Simulation summary

Calculations on an F atom (bonded to 2 Hf of the surface; F-surface Hf 2.05 to 2.19 Å) of reacted ClF3 (split into ClF (on O) and 2 × F (on Hf)) on pristine (001) facet of m-HfO₂ (adsorption density 0.95 nm⁻²) with r²SCAN ΔSCF on r²SCAN+rVV10 geometries (remark: not checked against measurements; the surface is metastable, as it has a lower form; other products may be lower) yield a ΔBE F 1s vs. gaseous ClF₃ reference averaged over 3 F atoms bonded to Cl of -1.96 eV, a F 1s CLS, initial-state component, relative to F bonded to Cl in ClF₃(g), 3-atom mean of -0.83 eV and a fluorine 1s shift, final-state (screening) part, relative to F bonded to Cl in gaseous ClF₃, averaged over 3 such atoms of -1.13 eV. Calculations on Re on Au's site next to a vacancy of Au in Au [Fm-3m] (in the lowest form on its migration path) with r2SCAN (remark: the same calculation in PBEsol missed its lab check) yield a relaxation volume of -9.4 Å³. With r²SCAN+rVV10, we obtain for the reaction TiCl4 → TiCl3* + Cl* (dissociative adsorption) on monolayer MoS2, with one top S in 16 missing (1.40 nm² cell) (remark: its electronic state is in doubt) a zero-point vibrational energy (ZPVE) correction to the reaction energy of the product relative to the separated reactants of 0.01 eV. With r²SCAN on r²SCAN+rVV10 geometries, we obtain for the reaction In-O + H2 → In-H + H-O of one molecule with one In-O bond in amorphous InGaZnO4 (at one 2.26 Å bond picked as typical, with the attacked In bonded to 6 O, and the leaving O to 2 Zn and 2 In at angles of 90°, 99° and 132° to the bond) (remark: not checked against measurements; a learned potential made the glass; the search is unsure in glasses with a metal) a relative energy ΔE of the reactant complex (free gas + empty glass = 0) of 0.98 eV. With r²SCAN-D4/SMD//B3LYP-D4, we obtain for the aqueous cleavage of the Si-O bond of Si(C₂H₅)(CH₃)₂-OSiH₃ (a cluster model of a silylated oxide or low-k film) by water (helped by H₃PO₄) (3 additional explicit water molecules, 1 M etchant, direct pathway without adduct formation) (remark: this method missed its lab check) a Gibbs energy change ΔG for forming the prereaction complex from the separated reactants at 25 °C of 11.5 kJ/mol, a relative free energy of the TS (Si-O formation, Si-O cleavage and 2 H transfers, separated reactants = 0, 25 °C) of 101.7 kJ/mol and a G_rel of the product complex (25 °C, reference: infinitely separated reactants) of 22.7 kJ/mol. Calculations on an O atom (neighbours In at 2.05 Å (which has 5 O), In at 2.13 Å (4 O), In at 2.19 Å (5 O); 3.24 Å from the defect) at an O vacancy (charge 0; the missing O was bonded to 3 In and 1 Zn; nearest metals In at 2.0 Å, In at 2.1 Å, In at 2.5 Å, Zn at 2.8 Å and In at 3.0 Å) in amorphous In-Zn oxide (In:Zn = 2:1) with LAK ΔSCF on r²SCAN geometries (remark: not checked against measurements; a learned potential made the glass; it may ionize in a larger cell) yield a XPS chemical shift ΔEb of the O 1s level relative to its mean in the defect-free film of -0.49 eV. With r2SCAN, we obtain for the (P(Ge)–B(Ge)) defect complex in zinc-blende Si₀.₅Ge₀.₅ (an ordered alloy, charge 0, Cs symmetry, local vibrational mode: the 7th highest of 10, in a phonon gap) a KE(defect P)/KE(mode) of 0.18, a fraction of the mode's kinetic energy on a Si atom 2.10 Å from the defect's B atom of 0.16, a fraction of the mode's kinetic energy on a Si atom 2.12 Å from the defect's B atom of 0.15, a fraction of the mode's kinetic energy on a Si atom 2.39 Å from the defect's P atom of 0.10 and a KE(defect B)/KE(mode) of 0.08. With r2SCAN, we obtain for an O atom (bonded to 4 In; 3.31 Å from the defect) at interstitial H (charge +1; as a hydroxyl; nearest metals In at 2.6 Å, In at 2.7 Å, In at 2.8 Å, In at 2.9 Å and In at 3.0 Å) in amorphous In-Zn oxide (In:Zn = 5:1) (remark: not checked against measurements; a learned potential made the glass; without the cell's charged background, about 0.2 eV higher per unit of positive charge; with the core hole its sign may differ) an initial-state contribution to the O 1s binding energy shift from the average over O atoms in the defect-free film of 0.31 eV and a defect-induced initial-state shift in the O 1s binding energy of the same atom of 0.06 eV.